{"compound": "monoclinic cesium potassium silver carbide (Cs2KAg3C6)", "space_group": "C2/m", "method": "PBEsol", "remark": "doubtful: it relaxed to a cell whose proportions differ from the given one's by over 8%", "ΔEf [eV/atom]": 0.43}
{"compound": "cubic Y-Pt-Pd-In compound YPtPdIn", "space_group": "F-43m", "method": "LDA", "ΔEf [eV/atom]": -0.91}
{"compound": "monoclinic Cr-Co-Ni compound CrCo2Ni2", "space_group": "C2/m", "method": "mBEEF", "remark": "doubtful: it includes the strain energy of another functional's geometry", "ΔEf [eV/atom]": 0.13}
{"compound": "Nb2WZn", "space_group": "P4/mmm", "method": "r2SCAN+rVV10", "ΔEf [eV/atom]": -0.04}
{"compound": "tetragonal Ru-Pt-Au compound RuPt2Au", "space_group": "P4/mmm", "method": "LDA", "remark": "doubtful: it includes the strain energy of another functional's geometry", "ΔEf [eV/atom]": 0.05}
{"compound": "tetragonal Hf-Ta-Cu compound HfTaCu", "space_group": "P4/nmm", "method": "revTPSS", "remark": "doubtful: it includes the strain energy of another functional's geometry", "ΔEf [eV/atom]": 0.08}
{"compound": "cubic cobalt aluminum silicide (Co2AlSi)", "space_group": "Fm-3m", "method": "LDA", "ΔEf [eV/atom]": -0.68}
{"compound": "K2Tl2Se3S", "space_group": "Fmm2", "method": "LDA", "ΔEf [eV/atom]": -0.69}
{"compound": "InGaTeS5", "space_group": "P1", "method": "PBEsol", "remark": "doubtful: it relaxed to a cell whose proportions differ from the given one's by over 8%", "ΔEf [eV/atom]": -0.33}
{"compound": "monoclinic AgBSe2", "space_group": "C2/m", "method": "PBEsol", "ΔEf [eV/atom]": -0.07}
{"compound": "orthorhombic LiNa2RbSSe", "space_group": "Imm2", "method": "r2SCAN+SOC", "ΔEf [eV/atom]": -1.16}
{"compound": "KNa2TlBr2Cl2", "space_group": "P2/m", "method": "HSE06", "ΔEf [eV/atom]": -1.65}
{"compound": "tetragonal Ru-Cu-Al compound RuCu2Al3", "space_group": "P4/mmm", "method": "r2SCAN", "ΔEf [eV/atom]": -0.47}
{"compound": "Hf2NbSb", "space_group": "P4/mmm", "method": "PET-OMat-S (machine-learned potential)", "ΔEf [eV/atom]": -0.32}
{"compound": "β1-AlCu3", "space_group": "Fm-3m", "method": "RPA@r2SCAN", "ΔEf [eV/atom]": -0.18, "expt.": "AlCu3 (phase not stated): formation enthalpy = -16.8 kcal/mol (298 K)"}
{"compound": "tetragonal GeK2MgO4", "space_group": "I-4", "method": "BLYP", "remark": "doubtful: it includes the strain energy of another functional's geometry", "ΔEf [eV/atom]": -2.11}
{"compound": "cubic CdF6He2Ti", "space_group": "Fm-3m", "method": "LDA", "ΔEf [eV/atom]": -2.51}
{"compound": "tetragonal Mg2S4SeZn3", "space_group": "I-4m2", "method": "MACE-MPA-0+D3(BJ) (machine-learned potential)", "ΔEf [eV/atom]": -1.05}
{"compound": "tetragonal Ba-Sc-Au compound BaScAu2", "space_group": "P4/mmm", "method": "AM05", "ΔEf [eV/atom]": -0.64}
{"compound": "orthorhombic zirconium molybdenum nitride (ZrMo3N2)", "space_group": "Amm2", "method": "PBEsol", "ΔEf [eV/atom]": -0.63}
{"compound": "Ta2PtGa3", "space_group": "R-3m", "method": "RPA@r2SCAN", "ΔEf [eV/atom]": -0.41}
{"compound": "rhombohedral C6InLu3N12", "space_group": "R3", "method": "PET-MAD-S 1.6 (machine-learned potential)", "ΔEf [eV/atom]": -0.74}
{"compound": "monoclinic As3Sc6SeTe2", "space_group": "C2/m", "method": "r2SCAN", "ΔEf [eV/atom]": -1.60}
{"compound": "monoclinic HfS2Se4Te2Zr3", "space_group": "Cm", "method": "PET-OMat-S (machine-learned potential)", "remark": "doubtful: it includes the strain energy of another functional's geometry", "ΔEf [eV/atom]": -1.28}